First-principles data

According to r2SCAN, B2 Mg1 O6 Sn1 in #148 has a net magnetization of 0.0 μB/atom.

According to PBEsol, C3 Ta2 Ti1 in #71 has a net magnetization of 0.0 μB/atom.

According to r2SCAN+rVV10, Ba2GeTe2S2 in P21/m has a net magnetization of 0.0 μB/atom.

At the r2SCAN level, Sr4Rh in Cmce shows a net magnetization of 0.0 μB/atom.

According to r2SCAN+rVV10, AlSb2Te2Cl4 in P-1 has a net magnetization of 0.0 μB/atom.

According to r2SCAN, Ga3 Rh1 U2 in #8 has a net magnetization of 0.9 μB/atom.

According to r2SCAN, Ag1 As2 Pd7 in #139 has a net magnetization of 0.0 μB/atom.

According to r2SCAN+rVV10, NH4BAsO4F in Cc has a net magnetization of 0.0 μB/atom.

At the rev-vdW-DF2 level, Hf1 Si1 Te4 in #36 shows a net magnetization of 0.0 μB/atom.

According to r2SCAN, N4 Y1 Zr3 in #12 has a net magnetization of 0.0 μB/atom.

At the r2SCAN level, Pt1 S1 Sn1 in #198 shows a net magnetization of 0.0 μB/atom.

According to r2SCAN+rVV10, Hg2 S1 Se1 in #160 has a net magnetization of 0.0 μB/atom.

At the r2SCAN level, Ba8 O72 Sn1 Te7 W16 in #8 shows a net magnetization of 0.0 μB/atom.

According to r2SCAN, As2 Ge2 Se5 in #164 has a net magnetization of 0.0 μB/atom.

According to r2SCAN, V5C4 in C2/m has a net magnetization of 0.0 μB/atom.

At the r2SCAN+rVV10 level, rocksalt indium(III) antimonide shows a net magnetization of 0.0 μB/atom.

At the r2SCAN level, Eu1 In1 Li4 in #139 shows a net magnetization of 1.4 μB/atom.

According to r2SCAN+rVV10, Na2Gd2Sb2Se9 in C2/m (remark: the magnetic order is undecided) has a net magnetization of 0.0 μB/atom.

According to r2SCAN, Ni3 Si1 Zr2 in #194 has a net magnetization of 0.0 μB/atom.

According to r2SCAN+rVV10, Ag1 Cu1 Te3 Zr1 in #12 has a net magnetization of 0.0 μB/atom.

According to r2SCANh, Ga16PN15 in Im-3m has a net magnetization of 0.0 μB/atom.

At the r2SCAN level, La3GaO6 in Cmc21 shows a net magnetization of 0.0 μB/atom.

At the r2SCAN level, Al20 Bi1 Gd11 O48 in #22 (remark: the magnetic order is undecided) shows a net magnetization of 0.1 μB/atom.

According to PBE0, N31 Ni1 Si16 in #146 (remark: the magnetic order is undecided) has a net magnetization of 0.0 μB/atom.

At the r2SCAN+U level, BaCaFeF7 in P21/c (remark: the magnetic order is undecided) shows a net magnetization of 0.0 μB/atom.

At the r2SCAN+rVV10 level, Bi1 In1 Sn2 in #122 shows a net magnetization of 0.0 μB/atom.

According to r2SCAN, Ag2 Ga2 S1 Se3 in #5 has a net magnetization of 0.0 μB/atom.

At the r2SCAN level, Ba2La2O5 in Pbam shows a net magnetization of 0.0 μB/atom.

At the r2SCAN level, Ca2 Hf7 O16 in #148 shows a net magnetization of 0.0 μB/atom.

At the r2SCAN level, YSc5N5 in Cm shows a net magnetization of 0.0 μB/atom.

At the r2SCAN+rVV10 level, La3 Sr1 Te4 in #65 shows a net magnetization of 0.0 μB/atom.

According to r2SCAN, forsterite (Mg2SiO4) in Pnma has a net magnetization of 0.0 μB/atom.